Task: estimate the r²SCAN result for O-doped Σ11 (113)[1-10] symmetric tilt grain boundary in fcc Ag (most stable solute configuration, Γ = 1/0.70 atoms/nm²).
Answer: closest O-Ag separation at the solute atom 2.32 Å, Bader charge of solute O -1.04 e and Voronoi volume of the O solute 11.9 Å3